Simulation summary

PET-MAD-S 1.6 (machine-learned potential) predicts that tetragonal Cs$_2$PdMgBr$_6$ (I4/mmm) has a bulk modulus B of 18 GPa.